## LaCuAl2 (space group Cmcm)
r²SCAN results
remark: metallic, and in good metals electrons carry most of the heat
bulk over shear modulus: 1.79
longitudinal sound speed: 5.24 km/s
transverse sound speed: 2.97 km/s
mean sound speed: 3.30 km/s
Debye temperature: 356 K
minimum lattice thermal conductivity: 0.82 W/(m K)

## GaTaO4 (space group Pbcn)
r²SCAN results
bulk over shear modulus: 2.02
longitudinal sound speed: 7.12 km/s
transverse sound speed: 3.89 km/s
mean sound speed: 4.33 km/s
Debye temperature: 588 K
minimum lattice thermal conductivity: 1.7 W/(m K)

## La2Zn2Al3 (space group C2/m)
r²SCAN results
remark: metallic, and in good metals electrons carry most of the heat
bulk over shear modulus: 1.46
longitudinal sound speed: 4.74 km/s
transverse sound speed: 2.84 km/s
mean sound speed: 3.14 km/s
Debye temperature: 334 K
minimum lattice thermal conductivity: 0.74 W/(m K)

## ZrTeS (space group R3m)
r2SCAN+rVV10 results
bulk over shear modulus: 1.91
longitudinal sound speed: 3.19 km/s
transverse sound speed: 1.77 km/s
mean sound speed: 1.97 km/s
Debye temperature: 194 K
minimum lattice thermal conductivity: 0.41 W/(m K)

## TiVO4 (space group C2/m)
r2SCAN+U results
bulk over shear modulus: 2.82
longitudinal sound speed: 8.25 km/s
transverse sound speed: 4.05 km/s
mean sound speed: 4.54 km/s
Debye temperature: 595 K
minimum lattice thermal conductivity: 1.8 W/(m K)

## BaCa2MoO6 (space group R-3)
r²SCAN results
bulk over shear modulus: 1.98
longitudinal sound speed: 5.85 km/s
transverse sound speed: 3.22 km/s
mean sound speed: 3.58 km/s
Debye temperature: 419 K
minimum lattice thermal conductivity: 1.1 W/(m K)

## ErV2Al20 (space group Fd-3m)
r²SCAN results
remark: metallic, and in good metals electrons carry most of the heat
bulk over shear modulus: 1.57
longitudinal sound speed: 7.23 km/s
transverse sound speed: 4.24 km/s
mean sound speed: 4.70 km/s
Debye temperature: 554 K
minimum lattice thermal conductivity: 1.4 W/(m K)

## Sr2Pd4CuAs3 (space group P-4m2)
r²SCAN results
remark: metallic, and in good metals electrons carry most of the heat
bulk over shear modulus: 3.33
longitudinal sound speed: 4.23 km/s
transverse sound speed: 1.96 km/s
mean sound speed: 2.21 km/s
Debye temperature: 245 K
minimum lattice thermal conductivity: 0.63 W/(m K)

## Ni5IrCu2 (space group Immm)
r²SCAN results
remark: metallic, and in good metals electrons carry most of the heat
bulk over shear modulus: 2.31
longitudinal sound speed: 5.51 km/s
transverse sound speed: 2.89 km/s
mean sound speed: 3.23 km/s
Debye temperature: 428 K
minimum lattice thermal conductivity: 1.2 W/(m K)

## ZnIn2Se4 (space group P-42m)
r2SCAN+rVV10 results
bulk over shear modulus: 1.98
longitudinal sound speed: 3.64 km/s
transverse sound speed: 2.00 km/s
mean sound speed: 2.23 km/s
Debye temperature: 222 K
minimum lattice thermal conductivity: 0.47 W/(m K)

## CrPd9Au2 (space group P4/mmm)
r²SCAN results
remark: metallic, and in good metals electrons carry most of the heat
bulk over shear modulus: 3.58
longitudinal sound speed: 4.33 km/s
transverse sound speed: 1.96 km/s
mean sound speed: 2.21 km/s
Debye temperature: 265 K
minimum lattice thermal conductivity: 0.75 W/(m K)

## Nd2Ta2O7Cl2 (space group C2/m)
r²SCAN results
bulk over shear modulus: 2.22
longitudinal sound speed: 5.59 km/s
transverse sound speed: 2.97 km/s
mean sound speed: 3.31 km/s
Debye temperature: 403 K
minimum lattice thermal conductivity: 1.1 W/(m K)

## Ti4Co7Sn6 (space group R-3m)
r²SCAN results
remark: metallic, and in good metals electrons carry most of the heat
bulk over shear modulus: 2.01
longitudinal sound speed: 5.00 km/s
transverse sound speed: 2.73 km/s
mean sound speed: 3.05 km/s
Debye temperature: 360 K
minimum lattice thermal conductivity: 0.92 W/(m K)

## LaNi4In6 (space group I-42m)
r²SCAN results
remark: metallic, and in good metals electrons carry most of the heat
bulk over shear modulus: 1.73
longitudinal sound speed: 4.51 km/s
transverse sound speed: 2.58 km/s
mean sound speed: 2.86 km/s
Debye temperature: 316 K
minimum lattice thermal conductivity: 0.74 W/(m K)

## Y2Pd3Al9 (space group C2/c)
r²SCAN results
remark: metallic, and in good metals electrons carry most of the heat
bulk over shear modulus: 1.57
longitudinal sound speed: 6.34 km/s
transverse sound speed: 3.72 km/s
mean sound speed: 4.12 km/s
Debye temperature: 477 K
minimum lattice thermal conductivity: 1.2 W/(m K)

## BaRhSi (space group P4/nmm)
r2SCAN+rVV10 results
remark: metallic, and in good metals electrons carry most of the heat
bulk over shear modulus: 1.61
longitudinal sound speed: 3.47 km/s
transverse sound speed: 2.03 km/s
mean sound speed: 2.25 km/s
Debye temperature: 222 K
minimum lattice thermal conductivity: 0.46 W/(m K)